DFT results

Crystal, Space group, System, Method, Magnetic moment [μ_B/atom]
FeRbCl₃, No. 221, -0.75% [001] uniaxial strain, SCAN+rVV10, 0.00